Computed values

sapphire (Al$_{2}$O$_{3}$), Hf–Hf complex (Hf$_\text{Al}$–Hf$_\text{Al}$), charge -1, spin 1/2, about Ci symmetry, nucleus: Al with 6 O at 1.83 to 1.99 Å, 3.23 Å from the atom with the most spin, mean of 2 alike
functional: HSE06
remark: the isotropic part lacks core polarization
²⁷Al Fermi contact coupling A$_{iso}$: 20.2 MHz
b(²⁷Al) = (A$_{∥}$ − A$_{iso}$)/2: 0.43 MHz